r2SCAN meta-GGA gives the (203) surface of Hf1 N8 Zr5 in Cm (remark: may be polar) a surface formation energy of 1.76 J/m².
r²SCAN+U gives the (120) surface of Au4WO5 in I4 (remark: perhaps lowered by a distortion) a surface formation energy of 0.70 J/m².